Calculated properties

Within HSE, magnesium at the aluminum position paired with germanium at the aluminum position in sapphire (Al₂O₃) (charge +1, spin 1/2, about C1 symmetry, nucleus: O with 4 Al at 1.86 to 1.97 Å, 2.45 Å from the atom with the most spin) (remark: HSE06, which gave the structure, may spread the hole too far) is found to have an isotropic ¹⁷O hyperfine constant A_iso of -9.13 MHz, an anisotropic ¹⁷O hyperfine coupling constant b (A∥ = a + 2b) of -13.7 MHz, a ¹⁷O nuclear quadrupole coupling e²Qq/h of 2.58 MHz, a quadrupole asymmetry parameter of 0.53, a Voronoi spin population of the atom of 0.076 electrons and an atomic s spin population ρs (PAW sphere) of 0.002 electrons.
Within PBEsol on HSE06 geometries, tantalum at the zirconium position paired with aluminum at the zirconium position in monoclinic ZrO₂ (charge +1, spin 1/2, about C1 symmetry, nucleus: O with 1 Al at 1.85 Å and 2 Zr at 2.05 to 2.17 Å, 2.67 Å from the atom with the most spin) (remark: a lower, rearranged state exists) is found to have an isotropic ¹⁷O hyperfine constant A_iso of -6.76 MHz, an anisotropic ¹⁷O hyperfine coupling constant b (A∥ = a + 2b) of -13.7 MHz, a ¹⁷O nuclear quadrupole coupling e²Qq/h of -0.98 MHz and a Voronoi spin population of the atom of 0.088 electrons.
Magnesium at the indium position paired with magnesium at the indium position in bixbyite In₂O₃ (charge -1, spin 1/2, on the In site with 6 O at a mean 2.18 Å and the In site with 6 O at a mean 2.19 Å, about C1 symmetry, nucleus: O with 2 Mg at 2.10 to 2.26 Å and 1 In at 2.27 Å, with the most spin) was studied in PBEsol on HSE06 geometries (remark: this charge is never the stable one), where its isotropic ¹⁷O hyperfine constant A_iso equals -26.5 MHz, its anisotropic ¹⁷O hyperfine coupling constant b (A∥ = a + 2b) equals -87.9 MHz, its ¹⁷O nuclear quadrupole coupling e²Qq/h equals -10.5 MHz and its Voronoi spin population of the atom equals 0.603 electrons.
Within PBEsol on HSE06 geometries, titanium at the hafnium position paired with silicon at the hafnium position in monoclinic HfO₂ in P2₁/c (charge -1, spin 1/2, about C1 symmetry, nucleus: O with 1 Ti at 2.07 Å and 3 Hf at 2.17 to 2.26 Å, 2.07 Å from the atom with the most spin) is found to have an isotropic ¹⁷O hyperfine constant A_iso of 2.85 MHz, an anisotropic ¹⁷O hyperfine coupling constant b (A∥ = a + 2b) of -1.46 MHz and a Voronoi spin population of the atom of 0.010 electrons.
Within r²SCAN on HSE06 geometries, hydrogen at an interstitial site paired with hafnium at the lanthanum position in hexagonal La₂O₃ in P-3m1 (charge -1, spin 1/2, about Cs symmetry, nucleus: O with 4 La at 2.32 to 2.41 Å, 2.41 Å from the atom with the most spin, mean of 2 alike) (remark: a lower, rearranged state exists; the cell is far too small for this state; in a test radical the isotropic part was over 25% off the all-electron value) is found to have an isotropic ¹⁷O hyperfine constant A_iso of -4.72 MHz and an anisotropic ¹⁷O hyperfine coupling constant b (A∥ = a + 2b) of -4.25 MHz.
Rh on Hf's site in HfZrO4 in Pc (polar orthorhombic phase, Hf and Zr in alternate (001) planes, charge -2, spin 1/2, about C1 symmetry, nucleus: O with 1 Hf at 2.03 Å and 2 Zr at 2.03 to 2.12 Å, 2.83 Å from the atom with the most spin) was studied in PBEsol on HSE06 geometries, where its isotropic ¹⁷O hyperfine constant A_iso equals -11.5 MHz, its anisotropic ¹⁷O hyperfine coupling constant b (A∥ = a + 2b) equals -1.71 MHz, its ¹⁷O nuclear quadrupole coupling e²Qq/h equals 0.85 MHz and its Voronoi spin population of the atom equals 0.016 electrons.
Tin at the silicon position paired with magnesium at the silicon position in α-quartz SiO₂ in P3₂21 (charge -1, spin 1/2, about C1 symmetry, nucleus: O with 2 Si at 1.61 to 1.63 Å, 4.64 Å from the atom with the most spin) was studied in HSE (remark: HSE06, which gave the structure, may spread the hole too far), where its isotropic ¹⁷O hyperfine constant A_iso equals -1.43 MHz, its anisotropic ¹⁷O hyperfine coupling constant b (A∥ = a + 2b) equals -3.65 MHz, its ¹⁷O nuclear quadrupole coupling e²Qq/h equals -5.27 MHz, its quadrupole asymmetry parameter equals 0.29, its Voronoi spin population of the atom equals 0.019 electrons and its p-orbital spin population in the atom's PAW sphere equals 0.017 electrons.
Within r²SCAN on HSE06 geometries, lithium at the gallium position paired with fluorine at the oxygen position in monoclinic Ga₂O₃ (charge +2, spin 3/2, on the Ga site with 4 O at a mean 1.84 Å and the O site with 4 Ga at a mean 2.01 Å, about Cs symmetry, nucleus: O with 1 Li at 1.88 Å and 2 Ga at 2.02 Å, with the most spin) (remark: the ground state is unsure; in a test radical the isotropic part was over 25% off the all-electron value) is found to have an isotropic ¹⁷O hyperfine constant A_iso of -33.9 MHz and an anisotropic ¹⁷O hyperfine coupling constant b (A∥ = a + 2b) of -42.2 MHz.
Within r²SCAN on HSE06 geometries, nickel at the yttrium position in cubic Y₂O₃ (charge -2, spin 1/2, on the Y site with 6 O at a mean 2.28 Å, about C1 symmetry, nucleus: O with 4 Y at 2.25 to 2.31 Å, 3.64 Å from the atom with the most spin) (remark: in a test radical the isotropic part was over 25% off the all-electron value) is found to have an isotropic ¹⁷O hyperfine constant A_iso of 4.21 MHz and an anisotropic ¹⁷O hyperfine coupling constant b (A∥ = a + 2b) of 0.73 MHz.
Within r²SCAN on HSE06 geometries, fluorine at the oxygen position paired with arsenic at the germanium position in rutile GeO₂ (charge +1, spin 1/2, about Cs symmetry, nucleus: O with 2 Ge at 1.86 to 1.93 Å and 1 As at 1.90 Å, 1.9 Å from the atom with the most spin) (remark: this charge is never the stable one; in a test radical the isotropic part was over 25% off the all-electron value) is found to have an isotropic ¹⁷O hyperfine constant A_iso of -97.9 MHz and an anisotropic ¹⁷O hyperfine coupling constant b (A∥ = a + 2b) of -19.1 MHz.
Within r²SCAN on HSE06 geometries, Bi on Si's site in Si2N2O in Cmc21 (charge -2, spin 1/2, about C1 symmetry, nucleus: O with 2 Si at 1.61 to 1.66 Å, 5.27 Å from the atom with the most spin) (remark: this charge is never the stable one; in a test radical the isotropic part was over 25% off the all-electron value) is found to have an isotropic ¹⁷O hyperfine constant A_iso of -5.75 MHz and an anisotropic ¹⁷O hyperfine coupling constant b (A∥ = a + 2b) of -1.21 MHz.
Niobium at the magnesium position in B1 MgO (charge +2, spin 1/2, about D4h symmetry, nucleus: O with 6 Mg at 2.05 to 2.12 Å, 4.7 Å from the atom with the most spin, mean of 8 alike) was studied in PBEsol on HSE06 geometries, where its isotropic ¹⁷O hyperfine constant A_iso equals -0.99 MHz, its anisotropic ¹⁷O hyperfine coupling constant b (A∥ = a + 2b) equals -0.28 MHz, its ¹⁷O nuclear quadrupole coupling e²Qq/h equals -0.08 MHz and its Voronoi spin population of the atom equals 0.001 electrons.
Ag on Zn's site next to In on Zn's site in wurtzite ZnO in P63mc (charge +1, spin 1/2, about C1 symmetry, nucleus: O with 4 Zn at 1.97 to 2.01 Å, 3.06 Å from the atom with the most spin) was studied in HSE, where its isotropic ¹⁷O hyperfine constant A_iso equals -7.56 MHz, its anisotropic ¹⁷O hyperfine coupling constant b (A∥ = a + 2b) equals -2.28 MHz, its ¹⁷O nuclear quadrupole coupling e²Qq/h equals 0.63 MHz, its quadrupole asymmetry parameter equals 0.27, its Voronoi spin population of the atom equals 0.014 electrons and its atomic s spin population ρs (PAW sphere) equals 0.001 electrons.
Within r²SCAN on HSE06 geometries, manganese at the titanium position in tetragonal SrTiO₃ (charge -1, spin 2, about C1 symmetry, nucleus: O with 1 Ti at 1.83 Å, 1 Mn at 2.09 Å and 4 Sr at 2.65 to 2.82 Å, 2.09 Å from the atom with the most spin, mean of 2 alike) (remark: some of the distortion may be the host's own; in a test radical the isotropic part was over 25% off the all-electron value) is found to have an isotropic ¹⁷O hyperfine constant A_iso of -17.9 MHz and an anisotropic ¹⁷O hyperfine coupling constant b (A∥ = a + 2b) of -1.85 MHz.
Pd on Ti's site in rutile TiO2 in P42/mnm (charge +2, spin 1, about Cs symmetry, nucleus: O with 3 Ti at 1.91 to 2.10 Å, 2.7 Å from the atom with the most spin) was studied in PBEsol on HSE06 geometries (remark: a lower, rearranged state exists), where its isotropic ¹⁷O hyperfine constant A_iso equals -4.71 MHz, its anisotropic ¹⁷O hyperfine coupling constant b (A∥ = a + 2b) equals 3.27 MHz, its ¹⁷O nuclear quadrupole coupling e²Qq/h equals -1.51 MHz and its Voronoi spin population of the atom equals 0.079 electrons.
Within HSE, P on Si's site next to Si on Hf's site in HfSiO4 in I41/amd (charge 0, spin 1/2, about C1 symmetry, nucleus: O with 2 Si at 1.66 to 1.78 Å and 1 Hf at 2.36 Å, 1.78 Å from the atom with the most spin) is found to have an isotropic ¹⁷O hyperfine constant A_iso of -98.6 MHz, an anisotropic ¹⁷O hyperfine coupling constant b (A∥ = a + 2b) of -7.94 MHz, a ¹⁷O nuclear quadrupole coupling e²Qq/h of -4.95 MHz, a quadrupole asymmetry parameter of 0.86, a Voronoi spin population of the atom of 0.054 electrons and an atomic s spin population ρs (PAW sphere) of 0.011 electrons.